## the reaction AlH(acac)* → AlH* + acac* on Cu(111), acac: acetylacetonate
harmonic transition-state theory on r²SCAN+rVV10//rev-vdW-DF2 results
remark: the same calculation in rev-vdW-DF2 missed its lab check on barriers
log10 k_fwd (s⁻¹) at 200 °C: -7.9
log10 k_fwd (s⁻¹) at 300 °C: -4.1
log10 k_fwd (s⁻¹) at 400 °C: -1.5
log10 of the reverse rate coefficient in s⁻¹ per surface site at 300 °C, for unit coverages of the reacting species: 11.7

## reaction Al(N(CH3)2)3F* → Al(N(CH3)2)2F* + N(CH3)2* on Al-terminated γ-TiAl(110)
harmonic transition-state theory on rev-vdW-DF2 results
remark: this method missed its lab check on barriers
log10 k_fwd (s⁻¹) at 200 °C: 7.9
log10 k_fwd (s⁻¹) at 300 °C: 8.8
log10 k_fwd (s⁻¹) at 400 °C: 9.5
log10 of the reverse rate coefficient in s⁻¹ per surface site at 300 °C, for unit coverages of the reacting species: 2.5

## dissociation of adsorbed CHNH2 into adsorbed CHNH and H on the Si/Ti-terminated Ti5Si3(0001) surface
harmonic transition-state theory on optB88-vdW//rev-vdW-DF2 results
remark: the same calculation in rev-vdW-DF2 missed its lab check on barriers; the program warned about an electronic state
log10 k_fwd (s⁻¹) at 200 °C: 1.9
log10 k_fwd (s⁻¹) at 300 °C: 3.8
log10 k_fwd (s⁻¹) at 400 °C: 5.2
log10 of the reverse rate coefficient in s⁻¹ per surface site at 300 °C, for unit coverages of the reacting species: -12.1

## bond scission of adsorbed MoOI that gives MoO* and I* on molybdenum (321)
harmonic transition-state theory on r²SCAN+rVV10//rev-vdW-DF2 results
remark: the same calculation in rev-vdW-DF2 missed its lab check on barriers; an earlier saddle may be higher
log10 k_fwd (s⁻¹) at 200 °C: 10.5
log10 k_fwd (s⁻¹) at 300 °C: 10.7
log10 k_fwd (s⁻¹) at 400 °C: 10.9
log10 of the reverse rate coefficient in s⁻¹ per surface site at 300 °C, for unit coverages of the reacting species: 10.5